Within DFT-PBE, Sn$_{3}$Hf$_{3}$S$_{6}$Te$_{4}$Se$_{2}$ (P3) (remark: doubtful: it includes the strain energy of another functional's geometry) is found to have a mixing energy relative to SnHfS$_{2}$Se$_{2}$ and SnHfS$_{2}$Te$_{2}$ in the P3m1 structure of 2.429 meV atom⁻¹.